Calculated properties

Y3IrSn (Cmcm) | r²SCAN | states at Fermi level with spin-orbit coupling 0.75 per eV per atom